Task: estimate the rev-vdW-DF2 result for the band of the torsion of OH bonded to Si (one mode per cell) at the reacting site before the step Zn-O-H* + Hf(NMe2)4 → Zn-O-Hf(NMe2)3* + HNMe2 (earlier: ZnMe2 binds at O-H and loses Me as CH4, then H2O replaces the grafted group's Me with OH, releasing CH4) on α-cristobalite SiO2(101) with a single-silanol density of 4.9 nm⁻² (1.6 nm² cell) (remark: not checked against measurements).
Answer: infrared intensity (per cell, field normal to the surface) 0.5 km/mol

Q: What does DFT-PBEsol give for the band of the antisymmetric N-H stretch of NH2 bonded to Si (4 modes per cell) at the reacting site before the step N-H* + MoO2Cl2 → N-MoO2Cl* + HCl on Si(100)-(2×1), with one NH2 and one H on each dimer, and every NH2 on the same side of the row (1.2 nm² cell) (remark: not checked against measurements)?
A: The infrared intensity (per cell, field normal to the surface) is 3.2 km/mol.

Task: estimate the rev-vdW-DF2 result for the band of the skeletal bend at Mo bonded to five F and three Rh (mixed with the skeletal bend at Rh bonded to F and 9 Rh; skeletal bend at Rh bonded to F, Mo and 9 Rh; the lower in wavenumber of 2 such; one mode per cell) at the reacting site after the step MoF6 → MoF5* + F* on pristine Rh(111) slab (1.0 nm² cell) (remark: not checked against measurements; the product may have lower forms).
Answer: infrared intensity (per cell, field normal to the surface) 0.0 km/mol

Q: What does rev-vdW-DF2 give for the band of the Si-Cl stretch of Cl bonded to Si (one mode per cell) at the reacting site after the step N-H* + SiMe3Cl → N-SiMe2Cl* + CH4 on β-Si3N4(0001) with 6.0 NH2 and 6.0 NH per nm² (1.5 nm² cell) (remark: not checked against measurements; the product may have lower forms; less sure, as it couples to atoms that were held)?
A: The infrared intensity (per cell, field normal to the surface) is 1.9 km/mol.

Q: What does rev-vdW-DF2 give for the band of the O-H stretch of hydrogen-bonded OH bonded to two Hf (one mode per cell) at the reacting site before the step O-H* + Ru(EtCp)(dmpd) → O-Ru(EtCp)* + Hdmpd (dmpd = 2,4-dimethylpentadienyl) on (-111) facet of monoclinic HfO2 hydroxylated to 2.3 terminal and 2.3 bridging OH sites per nm² (1.3 nm² cell) (remark: not checked against measurements)?
A: The infrared intensity (per cell, field normal to the surface) is 38 km/mol.

Q: What does DFT-PBEsol give for the band of the Hf-O stretch of OH bonded to Hf (one mode per cell) at the reacting site after the step O-H* + O-Hf(OH)3* → (O)2Hf(OH)2* + H2O (earlier: HfCl4 binds at O-H and loses Cl as HCl, then H2O replaces the grafted group's Cl with OH, releasing HCl (three times)) on (0001)-oriented α-Al2O3 with a hydroxylated surface (15.3 bridging OH sites/nm²) (1.4 nm² cell) (remark: not checked against measurements; the product may have lower forms; rough, from few k-points)?
A: The infrared intensity (per cell, summed over both in-plane directions) is 85 km/mol.

Task: estimate the rev-vdW-DF2 result for the band of the skeletal bend at CH bonded to two C and two Mo (mixed with the skeletal bend at C bonded to two C and two Mo; the higher in wavenumber of 2 such; one mode per cell) at the reacting site after the step C5H5* → C5H4* + H* (earlier: Cp is adsorbed alone) on pristine Mo(110) slab (1.1 nm² cell) (remark: not checked against measurements; the product may have lower forms).
Answer: infrared intensity (per cell, field normal to the surface) 0.3 km/mol

Q: What does DFT-PBEsol give for the band of the rock of CH3 bonded to N (mixed with the N-C stretch of CH2 bonded to C and N; rock of CH3 bonded to C; the higher in wavenumber of 2 such; 3 modes per cell) at the reacting site after the step O-H* + Hf(NEtMe)4 → O-Hf(NEtMe)3* + HNEtMe on OH/H-terminated Ge(100)-(2×1) (one of each per dimer, all OH on the same side of the dimer row) (1.3 nm² cell) (remark: not checked against measurements; the product may have lower forms)?
A: The infrared intensity (per cell, field normal to the surface) is 8.6 km/mol.

Task: estimate the rev-vdW-DF2 result for the band of the N-H stretch of hydrogen-bonded NH bonded to C and Si (one mode per cell) at the reacting site before the step O-H* + O-SiH2(NHtBu)* → (O)2SiH2* + tBuNH2 (earlier: SiH2(NHtBu)2 binds at O-H and loses NHtBu as tBuNH2) on a-InGaZnO4 surface at a coverage of 6.9 OH/nm² (1.2 nm² cell) (remark: not checked against measurements; one small patch, and a learned potential made the glass).
Answer: infrared intensity (per cell, field normal to the surface) 60 km/mol

Q: What does DFT-PBEsol give for the band of the C-C stretch of CH bonded to two C and Pt (mixed with the bend of CH bonded to two C and Pt; the 2nd highest in wavenumber of 4 such; one mode per cell) at the reacting site after the step Pt(MeCp)Me3 → C9H15Pt* + H* (Pt(MeCp)Me3 dissociates at a C-H bond of the ring's methyl) on Ru(0001), with a quarter layer of O in hcp hollows (2×2) (1.0 nm² cell) (remark: not checked against measurements; the product may have lower forms)?
A: The infrared intensity (per cell, field normal to the surface) is 5.7 km/mol.